Q: What does PBE give for ZrHfO4 (P-4m2)?
A: The lowest optical-branch frequency at the BZ center (negative for an imaginary mode) is 62.76 1/cm.

Q: What does PBEsol give for PtCd₃Se₃Te (P4/mmm) (remark: doubtful)?
A: The electronic DOS in a window of about ±0.2 eV centered on the Fermi energy is 0.307 states/eV per atom.

Q: What does MACE-MPA-0 (machine-learned potential) give for Al₃In (Pm3̄m) (+0.75% biaxial strain in the (111) plane)?
A: The strain energy Es is 0.382 meV per atom and the mean in-plane stress σ∥ (positive = tensile) is 0.416 GPa.

Q: What does PET-OMAD-S (machine-learned potential) give for Ir₂B₃ (C2/m)?
A: The volume per atom is 10 Å³/atom.

Q: What does GFN1-xTB (tight binding) give for WMo₃S₈ (P6̄m2)?
A: The conduction-band effective mass is 0.89 m_e.

Task: estimate the B3LYP result for Na₂TaNbO₆ (P4mm).
Answer: calculated E_gap 3.3 eV

Task: estimate the rev-vdW-DF2 result for Co₂OSeI₂ (Pmm2).
Answer: mass per unit volume 6.294 g cm⁻³, mean nearest-neighbor separation 2.391 Å, cell parameter a 3.762 Å, cell parameter along the b axis 3.783 Å, length of lattice vector c 8.650 Å and mean distance between the Co site and its first-shell neighbors 2.218 Å

Task: estimate the PBEsol result for antiperovskite Cr₃GaN.
Answer: electronic DOS in a window of about ±0.2 eV centered on the Fermi energy 1.001 states/eV per atom, G_VRH 123.4 GPa, aggregate Young's modulus Y (VRH) 319.9 GPa, elastic modulus C11 514.4 GPa, elastic modulus C12 135.6 GPa and elastic modulus C44 91.97 GPa

Q: What does SevenNet-0 (machine-learned potential) give for Co10Pd5Ni (Pm) (remark: without LO-TO splitting)?
A: The top zone-centre optical mode is 246 1/cm.

Q: What does LDA give for CdHg₂S₃ (C222)?
A: The volume per atom is 25 Å³/atom.

Task: estimate the r²SCAN result for PbCaTi₂O₆ (Pmm2).
Answer: calculated minimum direct band gap 3.024 eV

Q: What does HSE06 give for MgCuP (Pnma) (+1.5% shear strain between [100] and [001])?
A: The calculated E_gap is 0.5 eV.